{"compound": "Rh₂In₂Sn", "space_group": "#127", "system": "Sn-site Si, site fraction 1/6", "method": "r²SCAN", "length of lattice vector a [angstrom]": 6.884, "length of lattice vector c [angstrom]": 3.912, "doped-site bond distance d_avg, averaged over the 4 nearest neighbours [angstrom]": 2.360, "lattice volume change on a per-atom basis [%]": -0.732}
{"compound": "Zr3Fe2Rh", "system": "(110) film, about 9 Å thick ({110} on the underlying cubic axes), with Ru for the outermost Fe", "method": "PBEsol", "computed band-gap energy [eV]": 0.0}
{"compound": "Y₂NbIr₃", "space_group": "#194", "system": "Nb-site Ta, site fraction 1/6", "method": "r²SCAN+SOC", "density of states within about 0.4 eV of the Fermi energy [states/eV per atom]": 0.634}
{"compound": "NbNi(101) surface", "space_group": "#123", "system": "13.2 Å thin film", "method": "HSE12s", "work function φ [eV]": 4.5}